Computed values

Crystal, Symmetry, Functional, ρ × λ [10⁻¹⁶ Ω m²], ρ × λ (best axis) [10⁻¹⁶ Ω m²], Resistivity times electron mean free path along the axis where the product is largest [10⁻¹⁶ Ω m²], Spin polarization P of the electric current (P < 0 for minority spin) [%]
LiCu6, R-3, r²SCAN, 8.4, 8.4, 8.5, 0.00
monoclinic Sc4Se3S2, "C2/m, #12", r2SCAN+rVV10, 22.2, 20.4, 25.4, 0.00
LuAlB4, Pbam, r²SCAN, 23.2, 14.3, 34.4, 0.00
δ-TiN, -, r²SCAN, 6.0, 6.0, 6.0, 0.00
tetragonal LiPdTl4, "I4/mcm, #140", r²SCAN, 16.7, 16.4, 17.4, 0.00
famatinite-type Cu3AsSe4, -, r2SCAN+rVV10, 51.4, 48.3, 58.8, 0.00
tetragonal Ti2MnB2, "P4/mbm, #127", r²SCAN, 19.3, 10.5, 33.1, 0.00
monoclinic Bi3PS2, "C2/c, #15", r2SCAN+rVV10, 16.3, 11.6, 21.9, 0.00